First-principles data

Compound, Space group, Case, Theory, "r_min(Hf–As), charge state q = 0 [Å]", off-center displacement of Hf (charge state 0) [Å]
Al2SbAs, P-4m2, "Hf on Al's site, an ordered alloy", r2SCAN+rVV10, 2.61, 0.29